Simulation summary

With LC-ωPBE-D3(BJ)/SMD//B3LYP-D4, we obtain for the wet-etch step in which aqueous F⁻ breaks the Ge-O bond of Ge(OH)₃-OSiH₃ (cluster model for SiGe oxide) (3 further explicit waters, etchant at 1 mol/L, associative path) (remark: this method missed its lab check; the change with temperature is unreliable) a lg(k/s⁻¹) per bond from Eyring theory at 80 °C and c(etchant) = 1 mol/L of 1.6.

With r2SCAN-D4/SMD//B3LYP-D4, we obtain for the aqueous oxidation of the Si-Si bond of SiF2-Si on an edge of a ten-atom cage cut from silicon and capped with H, as on a (100) face (a cluster model of silicon) by peracetic acid (3 further explicit waters, etchant at 1 mol/L, multistep oxidation) (remark: this method missed its lab check; the change with temperature is unreliable) a lg(k/s⁻¹) per bond from Eyring theory at 80 °C and c(etchant) = 1 mol/L of 6.8.

With DLPNO-CCSD(T)/CBS//B3LYP-D4 plus ωB97M-V/SMD solvation, we obtain for Si-Si scission by HF(aq) (Si model cluster: Si(SiH₃)F₂-SiH₃) (no further explicit waters, etchant at 1 mol/L, direct path with no adduct) (remark: this method missed its lab check; the change with temperature is unreliable) a lg(k/s⁻¹) per bond from Eyring theory at 80 °C and c(etchant) = 1 mol/L of -14.7.

With r2SCAN-D4/SMD//B3LYP-D4, we obtain for the aqueous cleavage of the Si-O bond of Si(CH3)(OH)2-OSiH3 (a cluster model of a low-k organosilicate) by HF2⁻ (3 further explicit waters, etchant at 1 mol/L, associative path) (remark: this method missed its lab check; the change with temperature is unreliable) a lg(k/s⁻¹) per bond from Eyring theory at 80 °C and c(etchant) = 1 mol/L of 4.1.

With ωB97M-V/C-PCM//B3LYP-D4, we obtain for the aqueous cleavage of the Ge-Si bond of Ge(GeH3)2(OH)-SiH3 (a cluster model of SiGe) by water (3 further explicit waters, in pure water, direct path with no adduct) (remark: this method missed its lab check; the change with temperature is unreliable; ωB97M-V's barriers for Ge and SiGe are far above those from measured etch rates) a log10 of the per-bond transition state theory rate in s⁻¹ at 80 °C in pure H2O of -14.3 and a log10 of the per-bond transition state theory rate in s⁻¹ at 160 °C in pure H2O of -10.8.

Calculations on the aqueous cleavage of the Si-N bond of SiCl(OH)2-NHSiH3 (a cluster model of nitride with leftover Cl) by HF with H3O⁺ (3 further explicit waters, etchant at 1 mol/L, its parts already together, associative path) with LC-ωPBE-D3(BJ)/SMD//B3LYP-D4 (remark: this method missed its lab check; the change with temperature is unreliable; ωB97M-V's Si-N barriers are far below those from measured etch rates) yield a per-bond log10 TST rate (rate in s⁻¹) for 1 M preassociated etchant at T = 80 °C of 4.3.

With r2SCAN-D4/SMD//B3LYP-D4, we obtain for the breaking of the boron–oxygen bond of B(OH)F–OSi(OH)₃, a molecular model of borosilicate glass, by solvent water with the aid of H₃PO₄ (3 further explicit waters, etchant at 1 mol/L, associative path) (remark: this method missed its lab check; the change with temperature is unreliable) a lg(k/s⁻¹) per bond from Eyring theory at 80 °C and c(etchant) = 1 mol/L of 5.0 and a lg(k/s⁻¹) per bond from Eyring theory at 160 °C and c(etchant) = 1 mol/L of 4.7.

Calculations on the aqueous cleavage of the Si-O bond of SiF3-OSiH3 (a cluster model of SiO2) by water (helped by NH4⁺) (3 further explicit waters, etchant at 1 mol/L, associative path) with r2SCAN-D4/SMD//B3LYP-D4 (remark: this method missed its lab check; the change with temperature is unreliable) yield a lg(k/s⁻¹) per bond from Eyring theory at 80 °C and c(etchant) = 1 mol/L of 5.8.

With ωB97M-V/C-PCM//B3LYP-D4, we obtain for aqueous Ge-O scission with H₃PO₄ as the etching species (Ge(OH)F₂-OGe(OH)₃ cluster for GeO₂) (3 further explicit waters, etchant at 1 mol/L, associative path) (remark: this method missed its lab check; the change with temperature is unreliable) a lg(k/s⁻¹) per bond from Eyring theory at 80 °C and c(etchant) = 1 mol/L of 6.7 and a lg(k/s⁻¹) per bond from Eyring theory at 160 °C and c(etchant) = 1 mol/L of 7.5.

With ωB97M-V/C-PCM//B3LYP-D4, we obtain for the aqueous cleavage of the Si-O bond of Si(OSiH3)(OH)2-OSiH3 (a cluster model of SiO2) by water (3 further explicit waters, in pure water, associative path) (remark: this method missed its lab check; the change with temperature is unreliable) a log10 of the per-bond transition state theory rate in s⁻¹ at 80 °C in pure H2O of -3.0 and a log10 of the per-bond transition state theory rate in s⁻¹ at 160 °C in pure H2O of -2.0.

With PBE0-D3(BJ)/SMD//B3LYP-D4, we obtain for HF₂⁻-mediated In–O bond scission in the In₂O₃ model cluster In(OH)₂(H₂O)-OIn(OH)₂(H₂O) in water (3 further explicit waters, etchant at 1 mol/L, a path on which the metal first binds the new group) (remark: this method missed its lab check; the change with temperature is unreliable; the metal has fewer neighbors than in many solids, so may react far more easily than its film; the metal may hold too few waters; ωB97M-V's barriers on metals are below measured ones; forms with a further bridge, which can be much lower, were left out) a lg(k/s⁻¹) per bond from Eyring theory at 80 °C and c(etchant) = 1 mol/L of 8.6.

Calculations on the reaction in water in which HO₂⁻ retains its O–O bond while cleaving the Mo–O bond of a MoO₂(OH)-OMoO₂OH cluster used to model MoO₃ (3 further explicit waters, etchant at 1 mol/L, a path on which the metal first binds the new group) with r2SCAN-D4/SMD//B3LYP-D4 (remark: this method missed its lab check; the change with temperature is unreliable; the vibrations don't confirm a saddle; the metal has fewer neighbors than in many solids, so may react far more easily than its film; the metal may hold too few waters; ωB97M-V's barriers on metals are below measured ones; forms with a further bridge, which can be much lower, were left out) yield a lg(k/s⁻¹) per bond from Eyring theory at 80 °C and c(etchant) = 1 mol/L of 5.6.